[r²SCAN+U] AcFeSbO₆ (P3̄1c, no. 163): magnetic moment at the Fe site = 3.40 Bohr magnetons
[r2SCAN meta-GGA] CaPtNpO₆ (P3̄1c, no. 163): magnetic moment at the Np site = 1.06 Bohr magnetons, magnetic moment at the O site = -0.05 Bohr magnetons
[r2SCAN meta-GGA] ScHf₂Ni₉ (R3̄m, no. 166): magnetic moment at the Sc site = -0.04 Bohr magnetons, magnetic moment at the Hf site = -0.03 Bohr magnetons
[r2SCAN meta-GGA] Co₄Ir (Imma, no. 74): magnetic moment at the Ir site = 0.75 Bohr magnetons
[r²SCAN+U+rVV10] MgNi₃F₈ (R3̄m, no. 166): magnetic moment at the Ni site = 1.75 Bohr magnetons
[r2SCAN meta-GGA] CrPd₁₄Sn (P4/mmm, no. 123): magnetic moment at the Cr site = 3.36 Bohr magnetons
[r²SCAN+U] Co₃OF₅ (P1̄, no. 2): magnetic moment at the O site = 0.36 Bohr magnetons
[r²SCAN+U] CaVP₄O₁₂ (C2/c, no. 15): magnetic moment at the V site = 2.27 Bohr magnetons
[r2SCAN meta-GGA] Ti₂MnSi₂ (P4/mbm, no. 127): magnetic moment at the Ti site = -0.36 Bohr magnetons, magnetic moment at the Mn site = 3.14 Bohr magnetons
[r2SCAN meta-GGA] MnGa₂PuO₈ (Cmmm, no. 65): magnetic moment at the Mn site = 2.45 Bohr magnetons, magnetic moment at the Pu site = 2.18 Bohr magnetons
[r2SCAN meta-GGA] CePt₂B (P6₂22, no. 180): magnetic moment at the Ce site = 0.92 Bohr magnetons
[r2SCAN meta-GGA] Ti₂VNi₉ (P4/mmm, no. 123): magnetic moment at the V site = 1.10 Bohr magnetons
[r2SCAN meta-GGA] AmZr₇O₁₆ (P1, no. 1): magnetic moment at the Am site = 4.52 Bohr magnetons
[r²SCAN+U] KLiUBr₆ (P3̄1c, no. 163): magnetic moment at the U site = 1.97 Bohr magnetons
[r²SCAN+U] LiNiTc₂O₈ (P3̄m1, no. 164): magnetic moment at the Ni site = 1.63 Bohr magnetons, magnetic moment at the Tc site = -0.19 Bohr magnetons
[r²SCAN+rVV10] Mn4SnTe8 (R-3m): magnetic moment at the Sn site = 0.05 Bohr magnetons
[r2SCAN meta-GGA] Ba₂HfVS₆ (Fm3̄m, no. 225): magnetic moment at the V site = 1.16 Bohr magnetons, magnetic moment at the S site = -0.05 Bohr magnetons
[r2SCAN meta-GGA] GdY(PO₄)₂ (I4̄m2, no. 119): magnetic moment at the Gd site = 6.88 Bohr magnetons
[r2SCAN meta-GGA] V2Ni9Cu (P4/mmm): magnetic moment at the V site = -0.06 Bohr magnetons, magnetic moment at the Cu site = 0.04 Bohr magnetons
[r2SCAN meta-GGA] Ta₅CrMn₄ (P4/mmm, no. 123): magnetic moment at the Cr site = 1.00 Bohr magnetons
[r2SCAN meta-GGA] K₃Pu₂VS₆ (C2/m, no. 12): magnetic moment at the Pu site = 4.56 Bohr magnetons, magnetic moment at the V site = 2.26 Bohr magnetons
[r²SCAN+U+rVV10] CsCuVCl₆ (C2, no. 5): magnetic moment at the Cu site = -0.57 Bohr magnetons, magnetic moment at the V site = 1.72 Bohr magnetons
[r²SCAN+U] InNpCl₅ (C2/c, no. 15): magnetic moment at the Np site = 2.87 Bohr magnetons
[r²SCAN+U] Ba2GdNpO6 (Fm-3m): magnetic moment at the Gd site = 6.82 Bohr magnetons, magnetic moment at the Np site = 1.83 Bohr magnetons, magnetic moment at the O site = -0.04 Bohr magnetons
[r2SCAN meta-GGA] Ti₂FeRh (Fm3̄m, no. 225): magnetic moment at the Ti site = -0.44 Bohr magnetons, magnetic moment at the Fe site = 1.89 Bohr magnetons, magnetic moment at the Rh site = 0.28 Bohr magnetons
[r2SCAN meta-GGA] Eu₃MnAlS₇ (P6₃, no. 173): magnetic moment at the Eu site = 6.50 Bohr magnetons, magnetic moment at the Mn site = 3.49 Bohr magnetons
[r2SCAN meta-GGA] FePt₆Zn (P4/mmm, no. 123): magnetic moment at the Fe site = 3.56 Bohr magnetons
[r²SCAN+U+rVV10] MnBr₄ (C2/c, no. 15): magnetic moment at the Mn site = 3.67 Bohr magnetons
[r2SCAN meta-GGA] Mn2CoZnN (P4/mmm): magnetic moment at the Mn site = 3.07 Bohr magnetons, magnetic moment at the Co site = 1.32 Bohr magnetons, magnetic moment at the Zn site = -0.15 Bohr magnetons, magnetic moment at the N site = -0.04 Bohr magnetons
[r2SCAN meta-GGA] CrMnRuSi (F4̄3m, no. 216): magnetic moment at the Cr site = -2.48 Bohr magnetons, magnetic moment at the Mn site = 3.44 Bohr magnetons, magnetic moment at the Ru site = 0.12 Bohr magnetons, magnetic moment at the Si site = 0.05 Bohr magnetons
[r2SCAN meta-GGA] Pd3Cu (P63/mmc): magnetic moment at the Pd site = 0.14 Bohr magnetons
[r2SCAN meta-GGA] TiV6Mo5 (Cmmm): magnetic moment at the Ti site = 0.38 Bohr magnetons